First-principles data

- matlockite-type BaClF in P4/nmm, tetragonal: r2SCAN meta-GGA cell length a 4.400 Å, c-axis length 7.228 Å, crystallographic density D_x 4.551 g/cm³, average nearest-neighbor distance 2.839 Å, min. internuclear distance 2.649 Å; vs observed: a = 4.391 Å (PbFCl type), density 4.51 g/cm³ (tetragonal, 291 K)
- cubic Na2S, (111) surface, slab thickness = 7.5 Å: LAK CBM depth below vacuum 1.35 eV
- Al3As5Ga3Sb in P3m1, trigonal: DFT (PBE) cell length a 4.113 Å, c-axis length 20.33 Å
- Bi2K in I4_1/amd, tetragonal: PET-MAD-S 1.6 (machine-learned potential) (remark: doubtful: it relaxed to a cell whose proportions differ from the given one's by over 8%) cell volume per atom 35.9 Å3/atom
- CN2Ti3 in C2/m, monoclinic, (100) surface, slab thickness = 9.0 Å: r2SCAN meta-GGA N(E) within ~0.2 eV of E_F 0.412 states/eV per atom
- SnS2, neutral Sn-on-S antisite in a sheet, 36-atom cell: HSE06 hybrid DFT calculated largest E_g near the Fermi energy 1.271 eV, calculated occupied-unoccupied gap 1.271 eV
- Nb2Se3 in P21/m, (010) surface, 3.4 Å film: DFT (PBE) specific surface energy 0.60 J/m2
- CdZnTe2 in P3m1: SevenNet-l3i5 (machine-learned potential) cell volume per atom 33.0 Å3/atom
- CsP2S6Tl in Imm2, orthorhombic, (100) surface, slab thickness = 14.2 Å: DFT (PBEsol) CBM depth below vacuum 4.01 eV
- diamond-cubic Ge in Fd-3m, cubic, neutral Ge self-interstitial (Ge_i), supercell of 32 atoms: DFT (PBE) (remark: doubtful: the moment doesn't fit the electron count, so bands are partly filled on this k-mesh) M_tot per cell 0.616 Bohr magnetons, maximum site-projected spin moment 0.026 Bohr magnetons
- HgPbSTe in R3m, rhombohedral, (11-20) surface, slab thickness = 4.8 Å: PET-MAD-S 1.6 (machine-learned potential) specific surface energy 0.18 J/m2
- AlSb in I-4m2, tetragonal, neutral Al vacancy defect (Vac_Al), biaxial ε_∥ = +1.6% on (001), 54 atoms/cell: DFT (PBEsol) mean radial shift ⟨Δr⟩ of the defect's first neighbours (negative if inward) -0.231 Å, max. displacement of host atoms 0.240 Å
- NbO in Pm-3m, cubic: DFT (PBE) cell length a 4.234 Å; vs observed: a = 4.211 Å (cubic)
- beta-Ga2O3 in C2/m, (100) surface, 6.0 Å film: PBE+D3(BJ) calculated E_g (direct) 2.252 eV; vs observed: bulk Ga2O3 (β, C2/m): smallest direct gap 4.9 eV (ARPES)
- spinel Zn2SnO4 in Fd-3m, neutral O vacancy, 28-atom cell: r2SCAN meta-GGA mean radial shift ⟨Δr⟩ of the defect's first neighbours (negative if inward) 0.045 Å, max. displacement of host atoms 0.219 Å
- Rb2PbCl6 in Fm-3m, neutral H interstitial, 36-atom cell: r2SCAN meta-GGA max. displacement of host atoms 0.014 Å